Simulation summary

Formula & Space group & System & Functional & Remark & Total magnetic moment per atom [μB per atom] & experiment \\
\hline
γ′-Ni3Al (311) surface & Pm-3m & film thickness 4.2 Å & DFT-PBEsol & - & 0.2 & - \\
cubic MnCu2Ga (110) surface & Fm-3m & film thickness 8.3 Å & BEEF-vdW & - & 1.0 & - \\
orthorhombic Co2PtNi3 & Amm2 & - & HSEsol & - & 1.1 & - \\
monoclinic Tl2ReCl2Br4 (110) surface & C2/m & film thickness 11.5 Å & PBEsol+SOC & not the ground state & 0.3 & - \\
tetragonal Rb2NiBr5 & I4mm & - & r²SCAN+rVV10 & - & 0.1 & - \\
tetragonal V4Rh4Co (001) surface & I4/mmm & film thickness 5.5 Å & DFT-r2SCAN & doubtful & 0.6 & - \\
rhombohedral Ba6Ru2N6O & R-3 & - & EV93 & - & 0.1 & - \\
hexagonal RbNiBr3 (10-10) surface & P6_3/mmc & film thickness 12.5 Å & r²SCAN+rVV10 & not the ground state & 0.4 & - \\
cubic K2NaCrH6 (110) surface & Fm-3m & film thickness 11.4 Å & DFT-PBEsol & - & 0.3 & - \\
orthorhombic Fe2Co (001) surface & Fmmm & film thickness 5.9 Å & DFT-r2SCAN & - & 2.5 & - \\
monoclinic Fe2Pd8Ag (100) surface & C2/m & film thickness 19.8 Å & HSE12 & doubtful: the cells may be in different spin or electronic states, so their differences needn't come from the stated change & 0.9 & - \\
monoclinic Fe3Pt2Pd & P2/m & - & DFT-PBEsol & - & 1.6 & - \\
trigonal IrCo4Ni3 & P3m1 & - & DFT-PBEsol & - & 1.1 & - \\
rhombohedral NdOF & R-3m & (0001) surface, 13.0 Å film & DFT-HSE06 & - & 1.0 & - \\
monoclinic InMnF3 (100) surface & C2/m & film thickness 21.6 Å & DFT-PBEsol & not the ground state & 1.0 & - \\
rhombohedral LaFeO3 (11-20) surface & R-3c & film thickness 8.2 Å & HISS & - & 0.9 & - \\
Rh2InSn & - & film with its surfaces parallel to the (100) planes, film thickness ~9 Å, {110}-oriented with respect to the parent cubic axes, Fe in place of the outermost In & DFT-PBEsol & - & 0.5 & - \\
Ba2Ag2CoO2Se2 & I4/mmm & - & DFT-HSE06 & - & 0.3 & - \\
Ta2Rh2In & - & (001) film, about 8 Å thick (on the ordered crystal's own axes), with V for the outermost Ta & DFT-r2SCAN & - & 1.0 & - \\
monoclinic Co8PdPtNi4 & Pm & - & v2-sregTM & - & 1.2 & - \\
MnPd4Cu4 & - & (110) film, about 11 Å thick (on the ordered crystal's own axes) & DFT-PBEsol & - & 0.5 & - \\
trigonal Cr2SbTe6 (11-20) surface & P-31m & film thickness 10.5 Å & DFT-HSE06 & not the ground state & 0.5 & - \\
monoclinic Co5IrCu2Al6 & Pm & - & DFT-HSE06 & - & 0.6 & - \\
Ba2IrBiO6 & P-1 & - & GAM & - & 0.2 & - \\
Co3PdNi & R3m & (11-20) surface, 6.4 Å film & DFT-r2SCAN & - & 1.3 & - \\
Co2PtNi2 & - & film with its surfaces parallel to the (10-11) planes, approximately 9 Å thick, indexed in the unit cell of the ordered structure & DFT (LDA) & - & 1.0 & - \\
orthorhombic FeF2 & Pbcn & - & BEEF-vdW & not the ground state & 1.3 & FeF2 (amorphous): saturation moment per atom = 1.3 μB (film, approximate; saturated at high field, below 21 K, magnetization) \\
orthorhombic HfNbTi2O8 (010) surface & Cmmm & film thickness 10.0 Å & AM05 & - & 0.1 & - \\
tetragonal Ir5Co4 (100) surface & I4/mmm & film thickness 7.8 Å & SOGGA & not the ground state & 0.8 & - \\
monoclinic V2CdCl6 & C2/m & free-standing 2D crystal, thickness of 2 layers & HISS & not the ground state & 0.7 & - \\
monoclinic Co2Ag2Cu & C2/m & - & HSE12s & - & 0.9 & - \\
orthorhombic CoCuCrS4 & P222 & - & DFT (LDA) & - & 0.2 & - \\